Computed values

[DFT-HSE06] Fr2LuAgI2Br4 (#139) (remark: doubtful: it includes the strain energy of another functional's geometry): enthalpy of mixing ΔH_mix from the Fm-3m end members Fr2LuAgBr6 and Fr2LuAgI6 = 4.537 meV per atom